First-principles data

TiVN2 (Pmm2, orthorhombic), -1% (010) biaxial strain by LAK -> electronic density of states near the Fermi level (within about 0.2 eV) 0.745 states/eV per atom, ⟨vF⟩ 2.184 10⁵ m/s, strain energy 4.165 meV per atom, mean in-plane stress σ∥ (positive = tensile) -7.443 GPa
NiCuSn2 (P3m1) by MACE-MPA-0 (machine-learned potential) -> formation energy from the elements -0.14 eV per atom
VWSSe3 (P3m1, trigonal), +1% (0001) biaxial strain by PBE+D3(BJ) -> lattice strain perpendicular to the (0001) planes -0.360 %
Ga5AsSb4 (I-4m2, tetragonal), +2% (110) biaxial strain by PBEsol -> volume 28.5 A^3/atom
Sr2TiBiO6 (P4/mmm, tetragonal) by SevenNet-0 (machine-learned potential) -> lowest q = 0 optical phonon frequency ν_opt (minus sign if imaginary) -240.7 cm^-1
CdSnBr6, freestanding sheet by PBE+D3(BJ) -> CBM depth below vacuum 5.01 eV
NaZn2Ge2 (I4/mmm) by PBEsol (remark: without LO-TO splitting) -> highest optical phonon frequency at Γ 252 cm^-1
Zn5SSe4 (R3m, rhombohedral), (0001) in-plane biaxial strain of +1%, no out-of-plane cell relaxation by PET-MAD-S 1.6+D3(BJ) (machine-learned potential) -> strain energy 2.122 meV per atom, mean in-plane stress σ∥ (positive = tensile) 1.528 GPa